- CaLa2Si6 (space group P6/mmm): r2SCAN real permittivity ε′ at 633 nm -11, imaginary part of the dielectric function at 633 nm 11
- InSnBi2 (space group Fm-3m): r2SCAN+rVV10 real permittivity ε′ at 633 nm -26, imaginary part of the dielectric function at 633 nm 21
- CaCuIn5 (space group P4/mmm): r2SCAN real permittivity ε′ at 633 nm -24, imaginary part of the dielectric function at 633 nm 22
- YAuIn (space group P-62m): r2SCAN real permittivity ε′ at 633 nm 2.8, imaginary part of the dielectric function at 633 nm 21